First-principles data

[r2SCAN+rVV10] phenol adsorbed on α-cristobalite SiO2(101) with 4.9 single silanols per nm², intact molecule, surface coverage 0.61 nm^-2: adsorption-induced deformation energy of the surface = 0.18 eV, energy cost of distorting the adsorbate from its free geometry to its adsorbed geometry = 0.02 eV, E_int between the deformed adsorbate and surface = -1.10 eV, nonlocal dispersion contribution to the adsorption energy = -0.27 eV
[RPBE ΔSCF on r2SCAN+rVV10 geometries] (0001) face of ruthenium with 25% of its hcp hollows filled by oxygen in a 2×2 superstructure, C atom (bonded to 3 H and N; one of 10 alike) of intact adsorbed Ta(NMe2)5, adsorbed at an areal density of 0.99/nm² (remark: its lab check passed, but had no case like this; the hole is probably overscreened in this small cell): binding energy of the C 1s photoemission line (zero at the Fermi level, calibrated using one measured line) = 285.67 eV
[DD-PBE0] missing oxygen atom in a low-density amorphous InGaZnO4 network of 5.24 g/cm³, E_F at CBM, ½O2 as reference state, 168-atom structure no. 5 (remark: a learned potential made the glass; not checked against measurements; corrected for the glass's own relaxation): E_form,min + E_mig (long-range), charge +2 = 5.31 eV
[DFT-PBEsol] interstitial H at the metastable form of the coincidence interface of NiAl(110) with N-terminated wurtzite AlN(000-1), 0.93 nm² of interface per solute atom, surface cell ratio 8:11, relative rotation 12.4°, residual AlN strain 3.7% / -2.7% (remark: not checked against measurements; an idealized interface, with no sites tried inside the AlN; the clean interface may be only metastable): segregation energy at the most stable site, relative to an interstitial site in bulk NiAl (negative = favourable) = -0.75 eV
[rev-vdW-DF2] H2S adsorbed on the clean NiAl(110) surface, intact molecule, surface coverage 1.08 nm^-2: shortest S-Ni bond length between adsorbate and surface = 2.30 Å
[DFT-r2SCAN] amorphous In-Ga-Zn-O (In:Ga:Zn = 1:1:2), In atom (bonded to 4 O; to 5 O without the defect; 2.13 Å from the defect) at an O vacancy (charge 0; the missing O was bonded to 2 In and 2 Zn; nearest metals Zn at 1.7 Å, In at 2.0 Å, In at 2.1 Å, Zn at 2.4 Å and In at 3.2 Å) (remark: such values missed their lab check, which had only other elements; a learned potential made the glass): C_Q (e²qQ/h) of ¹¹⁵In = -184 MHz, asymmetry parameter η of the electric field gradient tensor = 0.10
[transition-state theory on r2SCAN+rVV10] amorphous Al2O3 with 7.2 OH per nm², reaction O-H* + SiCl4 → O-SiCl3* + HCl, 1.11 nm² cell, gas at 10 Pa (remark: this method missed its lab check on sticking probabilities; a higher saddle may lie on the way; one patch of a glass that a learned potential made; other bonds change too; the slab has a lower form): decadic logarithm of the reverse reaction rate constant, k in s⁻¹, at 250 °C = 2.9, lg of the reactive collision probability at the surface at 250 °C = 0.0
[r2SCAN+rVV10] hydroxylated monoclinic ZrO2(-111) facet bearing 4.5 bridging OH groups per square nanometer, reaction MoCl5 → MoCl4* + Cl*, surface cell area 1.33 nm² (remark: an unconfirmed saddle; other bonds change too; the saddle may be that of another motion): QTAIM charge of the reacting Zr atom at the transition state = 2.66 e, QTAIM charge of the reacting O atom at the transition state = -0.95 e, QTAIM charge of the reacting Mo atom at the transition state = 2.23 e, QTAIM charge of the reacting Cl atom at the transition state = -0.73 e
[r2SCAN-D4//ωB97X-D3(BJ)] the gas-phase ion-pair formation e⁻ + Mo(SiMe3)F5 → MoF5⁻ + SiMe3⁺ + e⁻ (remark: not checked against measurements; the neutral has a lower form): thermochemical threshold at 0 K = 4.94 eV
[DFT-PBEsol] β-Si3N4(0001) (NH2: 6.0 nm⁻², NH: 6.0 nm⁻²), band of the C-H stretch of CH3 bonded to N (the 2nd highest in wavenumber of 3 such; 3 modes per cell) at the reacting site after the step N-H* + SiMe2(NMe2)2 → N-SiMe(NMe2)2* + CH4, 1.5 nm² surface cell (remark: the product may have lower forms): mean internuclear distance r of the bonds taking part in the stretch = 1.111 Å
[LC-ωPBE-D3(BJ)/SMD//B3LYP-D4] cleavage of the Si–H bond in Si(SiH3)(OH)2-H (Si cluster model) by aqueous OH⁻, explicit solvation by 3 further H2O, 1 mol dm⁻³ etchant, associative mechanism as an alternative to the lowest route found (remark: this method missed its lab check): overall free-energy barrier ΔG‡ (25 °C, largest climb from the reactants or any earlier minimum) = 45.5 kJ/mol
[RPBE] Cu(100) with a top layer of composition Cu0.75Mo0.25 (remark: the added element's arrangement is assumed): workfunction = 4.2 eV
[r2SCAN+rVV10] Si(100)-(2×1):H,OH (one of each per dimer, OH at the same end of every dimer in a row), band of the rock of CH3 bonded to N (mixed with the rock of CH3 bonded to C; the higher in wavenumber of 2 such; 3 modes per cell) at the reacting site after the step O-H* + Hf(NEtMe)4 → O-Hf(NEtMe)3* + HNEtMe, 1.2 nm² surface cell (remark: the product may have lower forms): participation of the named motion in the band = 30 %
[rev-vdW-DF2 on r2SCAN+rVV10 geometries] a-HfO2, reaction Hf-O + CH3OH → Hf-OCH3 + H-O of one molecule with one Hf-O bond, one typical bond, r = 2.2 Å, θ(Hf–O–Hf) = 103°/144° to it, nearest neighbors of attacked Hf: 8 O, of leaving O: 3 Hf (remark: not checked against measurements; a learned potential made the glass; other bonds change too; the search is unsure in glasses with a metal): encounter complex energy relative to the infinitely separated molecule and glass = 2.59 eV
[unimolecular rate theory on CCSD(T)//PBE0-D3(BJ)] gaseous SiCl(CH3)3, N2 bath gas at 100 Pa, reactant at 10 Pa (remark: the same calculation in ωB97M-V missed its lab check on main-group rates; faster routes may be missing): base-10 logarithm of the total one-step unimolecular dissociation rate in s⁻¹ at 100 °C = -30.1, base-10 logarithm of the total one-step unimolecular dissociation rate in s⁻¹ at 200 °C = -20.8, base-10 logarithm of the total one-step unimolecular dissociation rate in s⁻¹ at 300 °C = -14.8, base-10 logarithm of the total one-step unimolecular dissociation rate in s⁻¹ at 400 °C = -10.4, temperature at which the overall one-step unimolecular dissociation rate reaches 0.01 s⁻¹ = 690 °C
[ωB97M-V//ωB97X-D3(BJ)] gaseous AlMe(vinyl), name: methyl(vinyl)aluminium: Al 3p character of the orbital vacated on vertical ionization = 43 %, Al 3s character of the orbital vacated on vertical ionization = 29 %, C 2p character of the orbital vacated on vertical ionization = 14 %, C 2s character of the orbital vacated on vertical ionization = 4 %, H 1s character of the orbital vacated on vertical ionization = 4 %, weight of the vertical-ionisation hole orbital outside the span of the occupied free-atom shells = 7 %
[DFT-PBEsol] W(110)-supported Bi3 cluster, unreacted adsorbed state (remark: the same calculation in r2SCAN+rVV10 missed its lab check): energy of the heaped or upright form less the flat-lying form = 3.26 eV
[DFT-r2SCAN] amorphous In-Ga-Zn-O (In:Ga:Zn = 5:1:6), In atom (bonded to 5 O; 3.62 Å from the defect) at an O vacancy holding one H (charge -1; as H on metal; the missing O was bonded to 1 In, 1 Ga and 2 Zn; nearest metals Zn at 2.0 Å, In at 2.1 Å, Zn at 2.3 Å, Ga at 2.4 Å and Zn at 2.9 Å) (remark: not checked against measurements; a learned potential made the glass; it may ionize in a larger cell; metals trap two of the electrons, and in HSE06 such forms are almost never as stable as charge +1; without the cell's charged background, about 0.2 eV higher per unit of positive charge; with the core hole its sign may differ): initial-state In 1s core-level binding energy shift relative to the In average in the defect-free film = -0.41 eV, In 1s BE shift (initial state only, same atom, defective minus pristine) = -0.38 eV
[r2SCAN+rVV10] AlN(0001), with NH2 on three in four of the top Al atoms and NH3 on the rest, after replacing 3.0 NH2 per nm² by Cl, 1.00 nm² cell (remark: the polar slab has an unscreened field): Q_Bader (mean, before modification) of surface Al that ends up bonded to 1 added Cl = 2.50 e, Q_Bader (mean, after modification) of surface Al bonded to 1 added Cl = 2.49 e, average backbond length to N before the modification for surface Al bound to 1 of the added Cl (intact backbonds only) = 1.899 Å, average length of the unbroken Al–N back bonds after surface modification, for surface Al atoms with 1 added Cl attached = 1.879 Å
[rev-vdW-DF2] EtSH adsorbed on Ir(111), with a quarter layer of O in fcc hollows (2×2), intact molecule, surface coverage 0.98 nm^-2: shortest S-Ir bond length between adsorbate and surface = 2.34 Å
[PBE0-D3(BJ)] the gas-phase reaction ZrI4 + HF → ZrFI3 + HI: imaginary frequency of the transition state (absolute value) = 635 cm-1, R_TS(F-H) for bond breaking = 1.258 Å, R_TS(Zr-I) for bond breaking = 3.102 Å, d_TS(I-H), forming bond = 1.804 Å, d_TS(Zr-F), forming bond = 2.059 Å
[LAK] tetragonal IrTi, structure optimized with r2SCAN (remark: the lattice has imaginary phonons at 295 K in one or more functionals): Sharvin conductance per unit area through the (001) plane = 1.15 ×10¹⁵ S/m², Sharvin conductance per unit area through the (100) plane = 0.836 ×10¹⁵ S/m², Sharvin conductance per unit area through the (110) plane = 0.858 ×10¹⁵ S/m², Sharvin conductance per unit area through the (101) plane = 1.08 ×10¹⁵ S/m², Sharvin conductance per unit area through the (111) plane = 1.03 ×10¹⁵ S/m²
[r2SCAN-D4//ωB97X-D3(BJ)] electron-induced cleavage of a free PO(OH) molecule into neutral PO, the OH⁺ fragment ion and 2 outgoing electrons (remark: not checked against measurements): thermochemical threshold at 0 K = 17.64 eV
[RPBE on rescaled r2SCAN geometries] HfN (hafnium nitride) (space group Fm-3m), H at a vacancy trap on the N sublattice, H at a site neighboring 6 Hf (remark: not checked against measurements): interstitial H–vacancy binding energy without zero-point correction (positive = attractive) = 1.54 eV, vacancy trap binding energy for the hydrogen interstitial (attraction positive, r2SCAN ZPVE included) = 1.68 eV
[B2GP-PLYP-D3(BJ)//ωB97X-D3(BJ)] gaseous Ti(NMe2)⁻, triplet, anion of: (dimethylamido)titanium (remark: the singlet is spin-contaminated, so the true gap is probably about twice this): E(singlet) − E(triplet) = 0.47 eV
[HSE06 on r2SCAN+rVV10 geometries] antipolar orthorhombic (Pbca) Hf0.5Zr0.5O2 with Ca on 3.12% of the cation sites and compensating vacancies on 1.56% of the O sites, clamped to the polar phase's (111) plane at 0% biaxial strain, in its own lowest orientation, one quasi-random Zr16Hf15CaO63 cell (remark: not checked against measurements): computed band gap (counting any defect levels) = 5.4 eV
[ωB97X-D3(BJ)] gaseous Ir(CO)3(NO)⁻, doublet, anion of: tricarbonyl(nitrosyl)iridium: Hirshfeld spin population on the nitrosyl ligand = 1.00
[binary-encounter-Bethe (BEB) theory on Hartree-Fock orbitals with an ωB97M-V threshold] gaseous Mo(EtCp)(CO)2, name: dicarbonyl(ethylcyclopentadienyl)molybdenum (remark: not checked against measurements; its ionization threshold is unsure; Hartree-Fock's electronic state may differ from DFT's): maximum total ionisation cross section by electron impact = 26.1 Å², incident electron energy at maximum ionization cross section = 78 eV
[rev-vdW-DF2//r2SCAN+rVV10] a-TiO2 slab with 4.1 surface OH per nm², bis(ethylcyclopentadienyl)ruthenium adsorbed on a full inhibitor layer of butanethiol (bound by BuSH + OH* → C4H9S* + H2O; 2.7 per nm²), less one molecule per cell,, surface cell area 1.46 nm² (remark: not checked against measurements; one patch of a glass that a learned potential made): molecular E_ads, negative for exothermic adsorption = -0.74 eV
[DFT (LDA)] wurtzite AlN with B on 4.17% of the cation sites, (0001) film at +2% biaxial strain, one quasi-random Al46B2N48 cell, uniform polarization reversal through the layered hexagonal structure (remark: the same calculation in r2SCAN+rVV10 missed its lab check; real films switch at far lower fields): intrinsic coercive field from the maximum slope of the switching path, forward = 28.1 MV/cm, intrinsic coercive field for backward switching, from the steepest slope of the energy path = 28.1 MV/cm
[RPA@PBEsol on r2SCAN+rVV10 geometries] an antiparallel bilayer of boron phosphide on WS2 in AbA Cb stacking, sites lettered from the bottom, anions in capitals, strained to a common lattice (remark: not checked against measurements; sensitive to the layer spacing, which this method didn't relax): energy relative to AbA Ba stacking = -22.66 meV per unit cell
[DD-PBE0 on HSE06 geometries] hexagonal GaN, H_i-V_Ga pair, charge -1, spin 1/2, about C1 symmetry, nucleus: Ga with 4 N at 1.94 to 1.95 Å, 4.74 Å from the atom with the most spin: ⁶⁹Ga quadrupole coupling constant = 2.27 MHz, spin density integrated over the atom's Voronoi cell = 0.003 electrons